DFT results

[HISS] self-trapped holes (a peroxide at charge +2) in amorphous InGaZnO4 (cooled at 270 K/ps), on atoms within a few Å of an O site at the top of the valence band, originally bonded to Zn at 1.94 Å, Zn at 1.99 Å, Zn at 2.00 Å, In at 2.22 Å (remark: a learned potential made the glass; not checked against measurements, and a related check on crystals missed; a single hole may be bound too weakly; one site in one model; includes a lasting rearrangement of the glass): (+2/+1) defect level below the bottom of the conduction band = 1.35 eV, (+1/0) defect level below the bottom of the conduction band = 1.91 eV, (+2/+1) defect level above the top of the valence band = 2.16 eV, (+1/0) defect level above the top of the valence band = 1.60 eV
[DD-RSH-CAM] 3R-MoS₂, Tiᵢ center (remark: a lower state may be missing; a less sure level; may be too deep; less sure for a partly filled d or f shell; a charge may not be stable; this method missed its lab check): (+2/+1) defect level below the bottom of the conduction band = 0.36 eV, (+1/0) defect level below the bottom of the conduction band = 0.18 eV
[rev-vdW-DF2] an adatom of Fe on free-standing monolayer h-BN (remark: the conduction band edge is a weakly bound state; such values missed their lab check): (+1/0) defect level below the bottom of the conduction band = 3.58 eV, (0/-1) defect level below the bottom of the conduction band = 0.47 eV
[DD-PBE0] V_O in a-Ga-Zn-O (Ga:Zn = 5:1), 174-atom model no. 4 (remark: a learned potential made the glass; not checked against measurements): thermodynamic (+2/0) level measured downwards from the conduction band minimum, with the site optimized separately for each charge state = 1.07 eV